DFT-HSE06 gives triclinic Pb<sub>2</sub>SnMgS<sub>4</sub> (P-1, #2) a lattice constant a of 4.048 Å, a lattice constant b of 7.095 Å, a lattice constant c of 7.064 Å, a density of 5.959 g/cm³, a mean distance to the nearest neighbour of 2.733 Å and a mean distance from S to its 6 nearest neighbours of 2.886 Å. DFT-HSE06 gives a neutral selenium-on-cadmium antisite defect (SeCd) (site 3 of 3) in rhombohedral ordered CdS<sub>0.8</sub>Se<sub>0.2</sub> (R-3m, #166) (cell size N<sub>atoms</sub> = 30) a calculated widest gap near the Fermi level of 1.078 eV and a calculated gap between filled and empty levels of 1.078 eV.